First-principles data

orthorhombic ZrSnTe₄ (space group Imma, #74), (110)-oriented surface, 14.0 Å film by HSEsol (remark: doubtful: this k-mesh is coarse for a metal) -> work function 5.63 eV
monoclinic Cu₂Ni₃Sn₂ (space group Cm, #8), (010)-oriented surface, 5.8 Å film by DFT (r2SCAN) -> work function 4.33 eV
TiFe2In (space group P4/mmm), (110) surface, 6.4 Å film by BEEF-vdW (remark: doubtful) -> work function 4.63 eV
trigonal Ni₂AuSn₂ (space group P3m1, #156), (112̄0)-oriented surface, 4.3 Å film by hybrid DFT (HSE06) -> work function 4.60 eV
NiSn4 (space group P4/nbm), (100) surface, 12.5 Å film by DFT (r2SCAN) -> work function 4.19 eV
tetragonal YSc₂Pd₃ (space group P4/mmm, #123), (110)-oriented surface, 9.4 Å film by DFT (PBEsol) -> work function 3.42 eV
orthorhombic Fe₂PdAl₂B₂ (space group Cmmm, #65), (100)-oriented surface, 4.3 Å film by HISS -> work function 4.43 eV
tetragonal LaRhNiSnSb (space group P4/nmm, #129), (100)-oriented surface, 4.4 Å film by HSE12s+SOC -> work function 3.97 eV